NiRu in P4/mmm, #123, on the lattice of NiFe
functional: r2SCAN
N(E) within ~0.2 eV of E_F: 1.074 states/eV per atom
average Fermi velocity: 4.584 10⁵ m/s
highest spin magnetic moment among all atomic sites: 0.000 Bohr magnetons